DFT-LDA run on In2AsSb (space group P-4m2) finished: E_form = -0.14 eV per atom
LAK run on lanarkite (Pb2SO5) finished: E_form = -1.71 eV per atom; vs experiment: formation enthalpy -1182 kJ/mol, or -1.531 eV/atom (lanarkite, 298 K)
DFT-LDA run on InAuPdSn (space group F-43m) finished: E_form = -0.05 eV per atom
r2SCAN meta-GGA run on MoSeTe (space group P6_3mc) (remark: doubtful: it includes the strain energy of another functional's geometry) finished: E_form = -0.50 eV per atom
PET-OMAD-S (machine-learned potential) run on ZrPtSi (space group Pnma) finished: E_form = -1.24 eV per atom
SevenNet-0 (machine-learned potential) run on Li2SnF6 (space group P-31m) finished: E_form = -2.72 eV per atom
SevenNet-0 (machine-learned potential) run on Sc5AlN6 (space group C2/m) finished: E_form = -1.80 eV per atom
TPSS run on PdPtSi2 (space group P2_1/m) (remark: doubtful: it includes the strain energy of another functional's geometry) finished: E_form = -0.59 eV per atom
DFT (PBE) run on Sc2O3 (space group R-3c) (remark: doubtful: it includes the strain energy of another functional's geometry) finished: E_form = -3.51 eV per atom; vs experiment: Sc2O3 (C-type (bcc), Ia-3): formation enthalpy -3.957 eV/atom (298.15 K)
DFT (PBEsol) run on HfTi3Si4 (space group Pmmm) finished: E_form = -0.58 eV per atom
DFT (PBE) run on SnCdF4 (space group R-3m) finished: E_form = -2.19 eV per atom
PET-OMat-S (machine-learned potential) run on TaSn2Se6 (space group P-3m1) (remark: doubtful: it includes the strain energy of another functional's geometry) finished: E_form = -0.43 eV per atom
r²SCAN+rVV10 run on WMo3Se8 (space group Pm) (remark: doubtful: it includes the strain energy of another functional's geometry) finished: E_form = -0.61 eV per atom
DFT (PBEsol) run on TiBiRu2O6 (space group R3) finished: E_form = -1.47 eV per atom
PET-MAD-S 1.6+D3(BJ) (machine-learned potential) run on In8Te2Se3S3 (space group P3m1) finished: E_form = -0.62 eV per atom
WC run on MoFeCu2 (space group Pmmm) (remark: doubtful: it includes the strain energy of another functional's geometry) finished: E_form = 0.25 eV per atom